First-principles data

At the the study of doping limits (r2SCAN, against HSE06's band edges) level, KSrCaNF2 (R3m) shows an n-type doping limit (E_CBM − EF) of 0.14 eV, a p-type dopability limit above the valence band edge of 1.30 eV and a lower of the two doping limits, each measured into the gap from its band edge of 0.14 eV.